InGaPBi [P3m1] | RPA@r2SCAN | formation energy from the elements -0.13 eV atom⁻¹
AlB2N3 [Imm2], biaxially strained by -1% in the (010) plane | r²SCAN | cell volume per atom 7.2 A^3/atom